According to r²SCAN, an O vacancy with added H and OH near the interface of SiO2 on the polar faces of 4H-SiC (depth 0.9 Å in a-SiO2 from interface 1, on Si-face 4H-SiC (0001)) (remark: one site in one model; one charge is only metastable; a lower structure may be missing; the same calculation in HSE06 missed its lab check) has a Fermi level above the 4H-SiC VBM at which charge states 0 and -1 have equal formation energy of 3.15 eV, a Fermi level above the 4H-SiC VBM at which charge states 0 and -2 have equal formation energy of 3.15 eV and a Fermi level above the 4H-SiC VBM at which charge states -1 and -2 have equal formation energy of 3.14 eV.